First-principles data

* interstitial H near the interface of orthorhombic Hf0.5Zr0.5O2(100) on amorphous Al2O3, 2.1 Å into the amorphous Al2O3 from interface 2, bonded to 1 O at charge +1, bonded to 1 Al at charge -1: HSE06 (remark: one site in one model; this method missed its lab check) isotropic H-1 hyperfine coupling of the atom with the most spin (charge state 0) 1228.5 MHz
* H interstitial near the amorphous SiO2/monolayer MoS2 interface, depth of 7.7 Å in amorphous SiO2 from interface 2, 1 O neighbor(s) in charge state +1, 1 Si neighbor(s) in charge state -1: HSE06+D3(BJ) (remark: one site in one model; this method missed its lab check) isotropic H-1 hyperfine coupling of the atom with the most spin (charge state 0) 1460.7 MHz
* H_i near the a-HfO2/a-Al2O3 interface, z = 1.1 Å into a-Al2O3 (z = 0 at interface 1), nearest bonded atoms 1 O at q = +1, 1 Al and 1 Hf at q = -1: HSE06 (remark: one site in one model; this method missed its lab check) isotropic H-1 hyperfine coupling of the atom with the most spin (charge state 0) 1341.2 MHz